Relaxed structures from a DFT study of interstitial H near the interface of HfO2 on GaN(0001)

They can include metastable forms and reference structures, such as a clean host or a free molecule. Learned potentials proposed many of the starting structures, and made any amorphous part.

A periodic cell (Ga75H5Hf36N75O73, charge -1), relaxed in r2SCAN:
264
Lattice="11.4785 0 0 -0.4415 11.47 0 0.3635 -0.1144 23.3649" pbc="T T T"
N 6.718 0.424 0.047
N 8.947 2.619 0.067
N 5.76 3.393 0.091
N 2.575 3.982 0.131
N 4.905 6.381 0.092
N 10.26 7.874 0.061
N 0.993 10.264 0.099
N 0.553 1.618 0.16
N 10.972 4.738 0.15
N 8.015 5.643 0.248
N 1.858 7.049 0.168
N 7.011 8.64 0.195
N 4.176 9.354 0.194
N 9.332 10.934 0.29
N 3.67 0.98 0.368
Ga 4.366 4.578 0.732
Ga 0.558 8.439 0.69
Ga 8.831 9.08 0.688
Ga 8.483 0.856 0.752
Ga 10.724 2.936 0.804
Ga 7.537 3.795 0.765
Ga 1.258 5.274 0.788
Ga 9.84 6.119 0.812
Ga 5.844 10.083 0.823
Ga 2.801 10.596 0.752
Ga 5.395 1.634 0.852
Ga 2.239 2.206 0.883
Ga 6.635 6.866 0.931
Ga 3.585 7.623 0.883
Ga -0.339 11.408 0.961
N 8.47 0.767 2.725
N 7.574 3.822 2.742
N 4.443 4.583 2.726
N 0.514 8.396 2.697
N 8.888 9.139 2.699
N 2.733 10.666 2.749
N 5.383 1.544 2.789
N 2.268 2.258 2.824
N 10.677 3.01 2.782
N 1.357 5.323 2.757
N 9.776 6.111 2.771
N 6.667 6.86 2.837
N 3.588 7.625 2.813
N 5.831 9.979 2.783
N -0.373 11.421 2.861
Ga 6.715 0.277 3.413
Ga 3.612 0.981 3.395
Ga 8.902 2.54 3.394
Ga 5.796 3.338 3.387
Ga 2.692 4.062 3.397
Ga 11.085 4.809 3.403
Ga 8.023 5.593 3.421
Ga 4.892 6.338 3.43
Ga 1.801 7.108 3.389
Ga 10.226 7.901 3.375
Ga 7.139 8.671 3.396
Ga 4.063 9.422 3.398
Ga 0.981 10.143 3.411
Ga 9.31 10.915 3.388
Ga 0.503 1.752 3.454
N 3.607 0.987 5.349
N 5.802 3.31 5.343
N 10.218 7.887 5.347
N 9.326 10.923 5.344
N 6.704 0.24 5.356
N 0.5 1.758 5.396
N 8.899 2.529 5.359
N 2.704 4.064 5.356
N 11.095 4.82 5.368
N 8.015 5.596 5.373
N 4.913 6.352 5.373
N 1.816 7.107 5.358
N 7.136 8.649 5.356
N 4.051 9.402 5.356
N 0.955 10.154 5.367
Ga 8.467 0.735 5.995
Ga 5.375 1.511 5.969
Ga 2.282 2.268 5.978
Ga 10.661 3.045 6.023
Ga 7.572 3.807 5.986
Ga 4.469 4.571 5.992
Ga 1.379 5.328 6.016
Ga 9.786 6.106 6.008
Ga 6.679 6.872 6.006
Ga 3.582 7.624 6
Ga 0.497 8.376 6.016
Ga 8.895 9.151 6.02
Ga 5.813 9.921 5.993
Ga 2.723 10.672 5.987
Ga 11.093 11.429 5.986
N 11.533 -0.034 7.935
N 8.472 0.717 7.939
N 5.388 1.492 7.913
N 2.291 2.264 7.921
N 7.576 3.803 7.934
N 4.474 4.569 7.934
N 5.806 9.911 7.94
N 2.715 10.665 7.931
N 10.673 3.046 7.993
N 1.385 5.319 7.986
N 9.785 6.1 7.971
N 6.67 6.873 7.965
N 3.577 7.614 7.959
N 0.488 8.367 7.974
N 8.895 9.154 7.98
Ga 3.619 0.984 8.533
Ga 5.794 3.284 8.535
Ga 6.708 0.212 8.583
Ga 0.538 1.735 8.566
Ga 8.885 2.499 8.555
Ga 2.727 4.036 8.587
Ga 8.008 5.6 8.573
Ga 4.9 6.343 8.611
Ga 1.82 7.106 8.628
Ga 7.126 8.66 8.635
Ga 4.046 9.398 8.584
Ga 0.938 10.167 8.562
Ga 9.347 10.932 8.649
Ga 11.099 4.843 8.656
Ga 10.197 7.878 8.658
N 6.728 0.201 10.525
N 3.646 0.97 10.46
N 0.573 1.733 10.514
N 8.876 2.486 10.5
N 5.792 3.277 10.461
N 2.759 4.001 10.535
N 7.988 5.6 10.513
N 4.036 9.395 10.527
N 0.93 10.172 10.493
N 4.874 6.333 10.574
N 1.8 7.093 10.603
N 10.181 7.875 10.619
N 7.113 8.675 10.584
N 9.362 10.947 10.612
N 11.104 4.841 10.678
Ga 10.669 2.989 11.009
Ga 7.548 3.793 11.003
Ga 5.414 1.493 11.094
Ga 2.355 2.214 11.134
Ga 6.667 6.886 11.135
Ga 0.47 8.426 11.148
Ga 2.702 10.671 11.074
Ga 8.453 0.707 11.24
Ga 4.507 4.522 11.219
Ga 1.477 5.257 11.225
Ga 3.569 7.644 11.208
Ga 11.574 -0.033 11.25
Ga 9.695 6.114 11.325
Ga 5.769 9.944 11.261
Ga 8.872 9.166 11.35
O 10.565 2.489 12.781
O 7.549 3.759 12.847
O 5.442 1.351 12.901
H 8.842 9.282 12.896
O 2.565 10.854 12.888
O 2.466 2.094 13.032
O 2.06 5.254 13.017
O 6.431 6.881 12.972
O 0.629 8.582 13.013
O 0.368 0.018 13.097
O 4.787 4.267 13.051
O 9.231 6.254 13.108
O 3.428 7.867 13.077
O 5.588 9.958 13.103
O 8.325 0.755 13.162
Hf 1.565 7.017 13.915
Hf 3.992 0.782 13.989
Hf 0.636 1.924 13.981
Hf 8.879 2.684 13.956
Hf 6.536 5.128 14.118
H 10.177 4.219 14.226
Hf 5.199 8.107 14.151
Hf 1.176 10.172 14.373
Hf 3.63 4.427 14.717
O 4.784 6.165 14.693
Hf 7.037 11.132 14.713
O 0.008 6.109 14.849
O 6.933 9.051 14.877
Hf 9.476 5.919 15.007
O 1.486 3.34 15.229
O 8.204 4.195 15.21
O 2.929 10.705 15.316
O 5.623 0.369 15.44
O 1.275 0.652 15.377
O 10.354 1.979 15.399
O 3.899 2.304 15.448
O 2.446 5.961 15.498
O 1.571 8.323 15.497
O 7.772 1.74 15.645
O 7.41 6.462 15.648
O 5.615 4.081 15.662
O 11.153 9.933 15.714
O 8.656 10.749 15.888
O 4.311 8.535 16.052
Hf 0.778 4.878 16.394
O 9.674 7.736 16.357
Hf 10.933 0.203 16.553
Hf 5.862 2.193 16.634
Hf 7.852 8.721 16.593
O 10.103 4.742 16.778
Hf 4.248 10.509 16.853
Hf 9 2.952 16.95
Hf 3.012 7.271 16.981
Hf 2.555 2.191 17.06
O 2.676 4.255 17.141
O 6.33 10.172 17.05
Hf -0.053 8.53 17.176
O 4.632 5.955 17.319
Hf 6.609 5.551 17.413
O 0.663 6.588 17.495
O 7.231 3.439 17.614
O 0.807 1.445 17.67
O 3.453 0.5 17.804
O 1.994 8.894 17.912
O 9.812 1.444 18.014
O 6.825 7.557 17.967
O 4.497 2.82 18.051
O 5.961 0.771 18.205
O 10.739 10.287 18.155
O 0.409 4.117 18.3
O 8.442 5.826 18.611
O 8.27 9.535 18.616
Hf 3.805 4.736 18.825
Hf 10.435 5.56 18.804
O 4.475 9.708 18.758
O 3.018 6.683 19.058
O 10.432 7.639 19.121
Hf 6.4 10.516 19.09
Hf 11.363 2.36 19.213
O 5.815 4.921 19.276
O 2.526 2.89 19.438
Hf 4.251 1.235 19.636
O 9.793 3.647 19.561
Hf 8.004 7.584 19.668
Hf 2.864 8.954 19.709
Hf 9.69 10.498 19.882
O 8.355 0.187 20.343
O 2.391 10.753 20.338
O 11.394 0.631 20.355
O 6.522 8.943 20.431
O 5.706 0.069 20.666
O 5.533 2.532 20.675
O 1.365 5.203 20.944
O 1.404 7.942 20.885
O 3.921 4.757 21.017
O 10.056 5.872 20.974
O 9.082 8.77 20.986
O 4.068 7.952 21.078
O 11.214 9.857 21.141
O 11.632 2.978 21.206
Hf 6.115 4.447 21.183
O 6.957 6.464 21.154
Hf 10.881 7.83 21.248
O 7.875 3.416 21.298
Hf 7.07 1.31 21.44
O 2.892 1.468 21.395
Hf 2.156 3.402 21.441
Hf 2.696 6.491 21.482
Hf 1.447 -0.046 21.594
Hf 9.908 3.935 21.632
Hf 5.837 8.033 22.015
H 8.257 5.781 22.626
H 9.791 10.825 22.642
H 3.968 0.962 22.716

A periodic cell (Ga75H5Hf36N75O73, charge +1), relaxed in r2SCAN:
264
Lattice="11.4785 0 0 -0.4415 11.47 0 0.3635 -0.1144 23.3649" pbc="T T T"
N 6.716 0.419 0.09
N 8.945 2.598 0.07
N 5.781 3.361 0.073
N 2.566 3.973 0.113
N 10.98 4.723 0.141
N 4.893 6.374 0.104
N 1.832 7.024 0.135
N 10.249 7.873 0.09
N 0.995 10.252 0.105
N 0.57 1.585 0.173
N 6.998 8.634 0.2
N 4.164 9.341 0.211
N 8.012 5.633 0.265
N 9.328 10.925 0.329
N 3.668 0.972 0.368
Ga 4.375 4.559 0.718
Ga 0.554 8.43 0.701
Ga 8.814 9.076 0.724
Ga 8.482 0.842 0.788
Ga 10.73 2.907 0.813
Ga 7.547 3.784 0.781
Ga 1.261 5.261 0.803
Ga 9.837 6.107 0.825
Ga 5.84 10.077 0.845
Ga 2.797 10.59 0.766
Ga 5.391 1.617 0.885
Ga 2.246 2.195 0.897
Ga 6.633 6.857 0.939
Ga 3.554 7.598 0.888
Ga -0.338 11.383 0.988
N 4.448 4.568 2.716
N 0.515 8.389 2.703
N 8.884 9.131 2.723
N 8.471 0.759 2.754
N 5.381 1.536 2.813
N 2.27 2.253 2.831
N 10.679 2.999 2.784
N 7.578 3.811 2.753
N 1.36 5.313 2.763
N 9.78 6.097 2.778
N 6.667 6.85 2.844
N 3.581 7.613 2.814
N 5.828 9.97 2.798
N 2.732 10.661 2.758
N -0.372 11.411 2.883
Ga 6.716 0.267 3.432
Ga 3.61 0.972 3.41
Ga 8.905 2.531 3.411
Ga 5.801 3.331 3.398
Ga 2.7 4.054 3.403
Ga 11.086 4.796 3.412
Ga 8.023 5.584 3.428
Ga 4.891 6.327 3.428
Ga 1.799 7.101 3.398
Ga 10.227 7.89 3.381
Ga 7.133 8.659 3.41
Ga 4.059 9.412 3.403
Ga 0.985 10.134 3.424
Ga 9.311 10.908 3.411
Ga 0.506 1.745 3.463
N 6.708 0.233 5.377
N 3.608 0.984 5.362
N 0.502 1.757 5.405
N 8.905 2.523 5.378
N 5.812 3.306 5.355
N 2.712 4.059 5.366
N 11.095 4.811 5.379
N 8.018 5.587 5.382
N 4.916 6.347 5.377
N 1.818 7.106 5.364
N 10.222 7.879 5.354
N 7.136 8.639 5.368
N 4.051 9.397 5.363
N 0.96 10.153 5.38
N 9.33 10.921 5.368
Ga 8.469 0.733 6.014
Ga 5.377 1.508 5.971
Ga 2.282 2.263 5.982
Ga 10.664 3.036 6.035
Ga 7.58 3.8 6
Ga 4.481 4.566 5.996
Ga 1.381 5.326 6.007
Ga 9.784 6.1 6.012
Ga 6.684 6.862 6.009
Ga 3.586 7.62 5.998
Ga 0.499 8.375 6.014
Ga 8.896 9.142 6.016
Ga 5.814 9.911 5.998
Ga 2.729 10.668 5.995
Ga 11.101 11.43 5.993
N 5.391 1.493 7.916
N 2.286 2.262 7.932
N 4.497 4.563 7.945
N 2.726 10.671 7.947
N 11.546 -0.024 7.95
N 8.474 0.719 7.975
N 10.675 3.04 8.017
N 7.592 3.794 7.96
N 1.385 5.327 7.979
N 9.779 6.098 7.981
N 6.683 6.864 7.977
N 3.585 7.617 7.966
N 0.493 8.377 7.976
N 8.897 9.148 7.976
N 5.81 9.9 7.951
Ga 3.627 0.995 8.538
Ga 5.816 3.269 8.546
Ga 2.732 4.042 8.545
Ga 6.693 0.207 8.571
Ga 0.541 1.742 8.594
Ga 8.897 2.501 8.587
Ga 11.099 4.844 8.637
Ga 8.009 5.588 8.596
Ga 4.912 6.348 8.598
Ga 1.823 7.115 8.606
Ga 10.203 7.88 8.641
Ga 7.135 8.651 8.631
Ga 4.049 9.401 8.59
Ga 0.951 10.175 8.56
Ga 9.365 10.916 8.625
N 6.7 0.186 10.523
N 3.656 1.004 10.469
N 5.829 3.249 10.484
N 2.765 4.03 10.486
N 0.949 10.19 10.499
N 0.575 1.755 10.577
N 8.897 2.473 10.58
N 7.989 5.578 10.56
N 4.885 6.347 10.573
N 1.801 7.112 10.597
N 10.195 7.887 10.601
N 7.126 8.664 10.592
N 4.036 9.408 10.553
N 9.392 10.919 10.595
N 11.105 4.855 10.657
Ga 8.448 0.643 11.112
Ga 2.38 2.262 11.127
Ga 10.688 3.024 11.066
Ga 7.56 3.78 11.084
Ga 4.523 4.52 11.119
Ga 1.468 5.275 11.131
Ga 0.474 8.447 11.124
Ga 2.715 10.713 11.084
Ga 11.59 -0.035 11.245
Ga 5.407 1.48 11.164
Ga 6.673 6.886 11.157
Ga 3.569 7.648 11.188
Ga 5.778 9.92 11.242
Ga 9.715 6.135 11.298
Ga 8.887 9.151 11.349
O 10.618 2.8 12.927
O 2.049 5.259 12.949
H 8.84 9.27 12.9
O 2.521 11.03 12.87
O 5.425 1.246 12.974
O 2.534 2.381 13.032
O 7.546 3.661 12.986
O 4.773 4.2 12.953
O 6.403 6.884 13.004
O 0.629 8.634 13.004
O 0.341 0.052 13.12
O 8.303 0.534 13.066
O 9.299 6.351 13.071
O 3.385 7.875 13.078
O 5.667 9.891 13.123
Hf 8.8 2.325 13.84
Hf 1.534 7.047 13.886
Hf 0.717 1.887 13.973
Hf 6.378 5.078 14.073
Hf 3.942 0.838 14.161
Hf 5.109 8.009 14.201
H 10.23 4.137 14.264
Hf 3.3 4.322 14.344
Hf 1.26 10.19 14.348
Hf 6.827 10.973 14.546
O 4.675 6.043 14.625
O 11.433 6 14.684
O 9.44 4.128 14.839
Hf 9.44 6.376 15.012
O 6.816 8.95 15.014
O 1.889 0.794 15.162
O 1.444 3.417 15.183
O 3.137 10.475 15.163
O 10.476 1.768 15.313
O 2.4 5.908 15.429
O 5.65 0.421 15.54
O 7.85 1.935 15.547
O 3.958 2.523 15.458
O 7.492 6.134 15.524
O 1.487 8.29 15.473
O 5.986 4.086 15.776
O -0.13 10.166 15.813
O 8.506 10.789 15.832
O 4.292 8.396 16.132
O 9.683 8.039 16.215
Hf 0.67 4.962 16.335
Hf 10.728 0.18 16.666
Hf 5.995 2.25 16.728
Hf 7.852 8.967 16.717
O 9.897 5.309 16.845
Hf 9.348 3.091 16.871
Hf 4.207 10.413 16.879
Hf 2.518 2.216 17.049
Hf 2.974 7.14 16.995
Hf 0.012 8.614 17.225
O 6.226 10.186 17.171
O 4.647 5.874 17.304
O 2.404 4.348 17.361
Hf 6.677 5.471 17.427
O 0.827 1.22 17.543
O 0.701 6.614 17.499
O 7.547 3.494 17.58
O 11.326 3.616 17.586
O 3.557 0.532 17.707
O 6.957 7.512 17.847
O 2.039 8.926 17.87
O 9.778 1.465 18.01
O 4.425 2.851 18.095
O 10.613 10.222 18.206
O 6.122 0.947 18.36
O 8.186 9.632 18.7
Hf 3.809 4.755 18.802
Hf 10.328 5.623 18.844
O 8.366 5.791 18.87
O 4.413 9.865 18.866
O 3.057 6.74 19.053
O 10.391 7.664 19.093
Hf 11.53 2.291 19.2
O 5.849 4.865 19.246
Hf 6.366 10.609 19.21
O 2.127 2.719 19.312
Hf 4.313 1.176 19.647
O 10.067 3.729 19.65
Hf 7.903 7.61 19.721
Hf 2.844 8.944 19.727
Hf 9.636 10.513 19.981
O 11.396 0.591 20.305
O 6.422 8.925 20.433
O 2.338 10.738 20.365
O 8.35 0.203 20.461
O 5.533 2.533 20.694
O 1.366 5.123 20.727
O 5.698 0.089 20.766
O 1.335 7.905 20.836
O 3.897 4.723 20.957
O 9.03 8.759 21.005
O 10.057 5.916 21.069
O 3.99 7.931 21.12
Hf 6.144 4.443 21.163
O 6.887 6.479 21.174
O 11.158 9.885 21.248
O 2.956 1.507 21.333
O 11.674 2.867 21.293
O 7.921 3.445 21.271
Hf 10.827 7.84 21.302
Hf 2.623 6.452 21.43
Hf 7.083 1.385 21.531
Hf 2.136 3.362 21.454
Hf 1.434 -0.038 21.63
Hf 9.987 3.939 21.681
Hf 5.77 8.034 22.072
H 8.274 5.757 22.639
H 3.994 0.961 22.715
H 9.795 10.813 22.683

A periodic cell (Ga75H5Hf36N75O73, charge +1), relaxed in r2SCAN:
264
Lattice="11.4785 0 0 -0.4415 11.47 0 0.3635 -0.1144 23.3649" pbc="T T T"
N 8.915 2.604 0.029
N 6.725 0.431 0.076
N 0.581 1.624 0.117
N 5.771 3.425 0.05
N 2.554 4.016 0.113
N 10.95 4.734 0.118
N 4.865 6.413 0.14
N 10.266 7.876 0.092
N 0.995 10.271 0.117
N 1.839 7.049 0.201
N 7.012 8.645 0.213
N 4.16 9.36 0.202
N 3.652 1.009 0.307
N 8.001 5.654 0.266
N 9.331 10.943 0.307
Ga 4.363 4.595 0.733
Ga 0.551 8.452 0.731
Ga 8.833 9.087 0.715
Ga 8.484 0.856 0.795
Ga 5.387 1.655 0.83
Ga 10.699 2.925 0.775
Ga 7.544 3.806 0.77
Ga 1.23 5.278 0.82
Ga 9.823 6.118 0.825
Ga 5.844 10.095 0.847
Ga 2.795 10.62 0.757
Ga 2.239 2.231 0.887
Ga 3.549 7.636 0.942
Ga 6.635 6.867 0.962
Ga -0.337 11.419 0.96
N 8.456 0.772 2.75
N 7.56 3.823 2.741
N 4.427 4.587 2.721
N 0.501 8.408 2.72
N 8.874 9.147 2.715
N 2.723 10.686 2.746
N 5.362 1.555 2.768
N 2.255 2.269 2.815
N 10.658 3.01 2.758
N 1.334 5.327 2.772
N 9.761 6.109 2.777
N 5.814 9.986 2.794
N 6.651 6.866 2.857
N 3.564 7.637 2.851
N -0.386 11.436 2.858
Ga 6.693 0.29 3.422
Ga 3.599 0.996 3.405
Ga 8.886 2.546 3.408
Ga 5.781 3.342 3.39
Ga 2.678 4.069 3.408
Ga 11.062 4.804 3.415
Ga 8.004 5.592 3.435
Ga 4.876 6.342 3.445
Ga 1.776 7.114 3.418
Ga 10.209 7.904 3.385
Ga 7.123 8.678 3.416
Ga 4.045 9.439 3.417
Ga 0.968 10.16 3.419
Ga 9.301 10.922 3.405
Ga 0.487 1.763 3.455
N 5.78 3.313 5.343
N 6.677 0.25 5.364
N 3.583 0.998 5.357
N 0.477 1.766 5.395
N 8.872 2.533 5.371
N 2.682 4.067 5.363
N 11.066 4.818 5.377
N 7.985 5.592 5.385
N 4.89 6.354 5.383
N 1.789 7.112 5.379
N 10.192 7.888 5.351
N 7.112 8.653 5.373
N 4.027 9.413 5.365
N 0.932 10.165 5.372
N 9.306 10.929 5.36
Ga 11.514 -0.03 5.997
Ga 8.441 0.739 6.009
Ga 5.351 1.523 5.984
Ga 2.253 2.274 5.992
Ga 10.632 3.041 6.03
Ga 7.541 3.804 6.009
Ga 4.45 4.57 5.998
Ga 1.352 5.327 6.021
Ga 9.753 6.11 6.008
Ga 6.655 6.873 6.018
Ga 3.564 7.632 6.002
Ga 0.465 8.388 6.018
Ga 8.875 9.153 6.026
Ga 5.788 9.931 6
Ga 2.699 10.68 5.995
N 5.356 1.507 7.928
N 2.25 2.267 7.941
N 4.45 4.565 7.936
N 5.776 9.921 7.947
N 2.688 10.666 7.94
N 11.508 -0.025 7.951
N 8.439 0.714 7.963
N 10.629 3.036 7.998
N 7.533 3.792 7.968
N 1.346 5.318 7.995
N 9.735 6.105 7.968
N 6.64 6.871 7.983
N 3.561 7.623 7.961
N 0.444 8.382 7.977
N 8.873 9.151 7.988
Ga 3.59 0.986 8.536
Ga 6.664 0.222 8.589
Ga 0.495 1.744 8.59
Ga 8.849 2.495 8.58
Ga 5.748 3.289 8.591
Ga 2.71 4.041 8.588
Ga 11.035 4.838 8.623
Ga 7.97 5.588 8.586
Ga 4.866 6.331 8.61
Ga 1.792 7.126 8.58
Ga 7.099 8.67 8.62
Ga 4.022 9.407 8.593
Ga 0.914 10.176 8.567
Ga 9.325 10.925 8.646
Ga 10.162 7.867 8.667
N 6.67 0.21 10.538
N 3.612 0.973 10.455
N 8.835 2.467 10.547
N 5.725 3.283 10.537
N 2.733 4.029 10.54
N 7.931 5.573 10.542
N 1.775 7.127 10.541
N 0.91 10.178 10.509
N 0.512 1.743 10.564
N 10.998 4.841 10.621
N 4.837 6.317 10.579
N 7.091 8.69 10.568
N 4.017 9.407 10.555
N 9.344 10.922 10.622
N 10.146 7.845 10.655
Ga 7.493 3.763 11.049
Ga 1.362 5.288 11.033
Ga 2.328 2.235 11.101
Ga 10.617 3.009 11.055
Ga 6.618 6.902 11.069
Ga 3.547 7.636 11.148
Ga 0.447 8.421 11.117
Ga 2.684 10.695 11.099
Ga 11.553 -0.047 11.25
Ga 8.409 0.663 11.19
Ga 5.352 1.488 11.16
Ga 5.755 9.949 11.262
Ga 4.456 4.537 11.358
Ga 9.62 6.088 11.357
Ga 8.841 9.15 11.357
O 1.672 5.334 12.824
O 10.528 2.73 12.903
O 7.496 3.646 12.921
O 6.449 6.965 12.914
H 8.825 9.221 12.911
O 2.598 10.866 12.922
O 5.345 1.324 12.967
O 2.455 2.054 12.952
O 0.68 8.583 12.996
O 0.362 -0.022 13.143
O 8.297 0.601 13.132
O 3.473 7.772 13.06
O 5.707 9.963 13.136
O 4.778 4.458 13.234
O 9.037 6.089 13.182
H 1.389 4.38 13.717
Hf 1.667 7.022 13.845
Hf 0.657 1.862 13.929
Hf 8.791 2.454 13.923
Hf 6.817 5.293 14.027
Hf 3.887 0.883 14.127
Hf 5.209 8.127 14.149
Hf 1.245 10.11 14.317
O 1.238 3.744 14.568
Hf 6.965 11.021 14.69
O 0.035 6.111 14.751
O 5.197 6.271 14.878
O 6.914 8.95 14.965
O 8.903 4.128 15.072
Hf 9.581 6.171 15.105
Hf 4.109 4.531 15.229
O 1.842 1.11 15.338
O 10.429 1.776 15.344
O 2.973 10.617 15.306
O 2.603 5.973 15.371
O 5.651 0.312 15.542
O 1.508 8.289 15.502
O 7.806 1.692 15.606
O 4.16 2.406 15.62
O 6.097 4.106 15.722
O 7.628 6.394 15.756
O -0.073 10.203 15.815
O 8.607 10.636 15.932
O 4.285 8.452 16.085
Hf 0.815 4.848 16.237
O 9.779 7.903 16.334
Hf 10.71 0.143 16.681
Hf 6.088 2.133 16.742
Hf 7.821 8.664 16.701
Hf 9.418 3.104 16.909
O 2.626 4.074 16.936
O 10.172 5.133 16.859
Hf 4.258 10.383 16.858
Hf 2.965 7.203 16.997
Hf 2.529 1.96 17.134
O 4.557 5.606 17.146
O 6.318 10.094 17.125
Hf 0.078 8.605 17.192
O 11.606 3.281 17.273
Hf 6.68 5.447 17.448
O 0.845 6.505 17.445
O 7.564 3.485 17.604
O 0.928 0.96 17.799
O 3.596 0.393 17.856
O 2.085 8.903 17.922
O 9.824 1.433 18.049
O 6.721 7.469 18.009
O 4.425 2.705 18.24
O 10.627 10.175 18.178
O 6.207 0.848 18.336
O 8.499 5.945 18.676
O 8.244 9.437 18.685
Hf 3.729 4.592 18.794
Hf 10.464 5.769 18.795
O 4.508 9.806 18.862
O 3.119 6.632 18.98
O 10.797 7.726 19.124
Hf 11.554 2.257 19.152
O 5.787 4.851 19.236
Hf 6.47 10.493 19.154
O 2.005 3.171 19.28
O 10.181 3.825 19.419
Hf 4.436 1.01 19.708
Hf 7.851 7.551 19.808
Hf 2.931 8.897 19.757
Hf 9.723 10.419 19.945
O 11.44 0.559 20.332
O 8.452 0.116 20.408
O 6.486 8.927 20.526
O 2.526 10.683 20.499
O 5.627 2.423 20.735
O 5.847 -0.011 20.771
O 3.864 4.64 20.947
O 1.5 7.92 20.933
O 1.287 5.243 20.987
O 10.015 5.947 20.965
O 9.132 8.658 20.963
O 2.889 1.569 21.117
O 4.094 7.836 21.063
O 11.59 2.868 21.227
O 7.976 3.444 21.181
Hf 6.131 4.352 21.154
O 6.868 6.404 21.212
O 11.245 9.835 21.226
Hf 10.964 7.799 21.303
Hf 7.216 1.3 21.495
Hf 2.052 3.4 21.471
Hf 1.482 -0.065 21.604
Hf 9.983 3.984 21.569
Hf 2.722 6.425 21.561
Hf 5.777 8.028 22.135
H 8.242 5.771 22.64
H 3.989 0.995 22.656
H 9.776 10.857 22.659
